Computed values

| compound | space group | case | functional | remark | change in work function (Φ − Φ_clean) [eV] |
|---|---|---|---|---|---|
| Pt | Fm3̄m, no. 225 | adsorbed H* on the (111) facet, fcc-hollow adsorption of H midway between close-packed steps (type B, triangular microfacet), 3-fold coordinated by terrace Pt, H–H spacing 8.3 Å in the step direction, unreconstructed vicinal (332) with 12.8 Å terraces | PBEsol | converged only to about 0.04 eV | -0.02 |
| Cu | Fm-3m | adsorbed atomic H on the (111) surface, unreconstructed, with the B step (close-packed, with a triangular microfacet), on the vicinal (332) surface with terraces 11.7 Å wide, one H per 7.6 Å of step, with H at the step, in an fcc hollow, bonded to 2 Cu of the step's edge and 1 Cu of the terrace | PBEsol | converged only to about 0.04 eV | 0.05 |
| Mo | Im-3m | solute Ru on the (110) surface, unreconstructed, with the step along [1-11], on the vicinal (5 4 -1) surface with terraces 11.5 Å wide, one Ru per 8.1 Å of step, with Ru attached to the step as an adatom | PBEsol | converged only to about 0.04 eV | -0.01 |
| Ni | Fm-3m | solute Ag on the (111) surface, unreconstructed, with the B step (close-packed, with a triangular microfacet), on the vicinal (332) surface with terraces 11.3 Å wide, one Ag per 7.3 Å of step, with Ag in place of a step-edge Ni atom | PBEsol | converged only to about 0.04 eV | -0.07 |
| Ag | Fm-3m | adsorbed atomic S on the (111) surface, unreconstructed, with the B step (close-packed, with a triangular microfacet), on the vicinal (332) surface with terraces 13.2 Å wide, one S per 8.6 Å of step, with S in the terrace's middle, in an hcp hollow, bonded to 3 Ag of the terrace | PBEsol | converged only to about 0.04 eV | 0.26 |
| Ru | P6₃/mmc, no. 194 | solute element In at the (0001)-oriented free surface, In incorporated substitutionally in the Ru edge row of the close-packed B ledge (triangular riser), line density 1/(8.1 Å), unreconstructed (011̄9) vicinal face, terraces of mean width 10.5 Å bounded alternately by A and B ledges | PBEsol | converged only to about 0.04 eV | -0.07 |
| Pd | Fm3̄m, no. 225 | solute element Cd at the (111)-oriented free surface, Cd dopant occupying a surface Pd lattice site at the step foot, one dopant per 8.2 Å step length, non-reconstructed (332) vicinal slab, 12.7 Å terraces, close-packed B-step with a triangular microfacet | PBEsol | converged only to about 0.04 eV | 0.01 |